Computed values

According to r2SCAN+rVV10 on rev-vdW-DF2 geometries, an ordered monolayer of the silanetriol C4H12O3Si (O-H* + R-Si(OH)3 → O-Si(OH)2R* + H2O, R = butyl) on m-ZrO₂(1̄11) (hydroxylated, 4.5 bridging OH per nm²) (remark: this kind of calculation missed its lab check; the silanes aren't cross-linked; at one density or more, includes a rearrangement of the surface; at one density or more, protons moved, so the layer isn't quite the equation's product) has an energetically most favourable coverage on a per-molecule basis, of 2.25 and 4.51 of 2.25 molecules/nm².